First-principles data

Calculations on intact adsorbed Pt(MeCp)Me3 on bare β-Si3N4(0001) (coverage 0.67 per nm²) with r2SCAN on r2SCAN+rVV10 geometries (remark: the surface is metastable, as it has a lower form; partly dissociated, with a bond stretched by over 18%; at best metastable, as a reacted form is lower) yield an E$_{vac}$(with adsorbate) − E$_{vac}$(without adsorbate) of -1.25 eV.